A (01-15) slab of Fe-Ni compound Fe4Ni (No. 166) was studied in DFT-r2SCAN, where its surface energy equals 2.37 J/m2.

Within r2SCAN+rVV10, a (112) slab of Ba8Sb4H2O (No. 139) is found to have a surface energy of 0.60 J/m2.

Within r2SCAN+rVV10, the (10-2) surface of realgar (As4S4) (P21/c) is found to have a surface energy of 0.17 J/m2.

The (211) surface of TiRh (P4/mmm) was studied in DFT-r2SCAN, where its surface energy equals 2.07 J/m2.

A (11-1) slab of HgAg4Ge2S7 (No. 9) was studied in DFT-r2SCAN, where its surface energy equals 0.27 J/m2.

A (11-22) slab of tantalum vanadium silicide (Ta2V3Si) (No. 194) was studied in DFT-PBEsol, where its surface energy equals 2.80 J/m2.

A (11-1) slab of monoclinic lithium zirconate was studied in DFT-r2SCAN, where its surface energy equals 1.12 J/m2.

A (110) slab of zirconium ruthenium hydride (ZrRuH3) (No. 221) was studied in r2SCAN+rVV10 (remark: perhaps lowered by a distortion), where its surface energy equals 0.31 J/m2.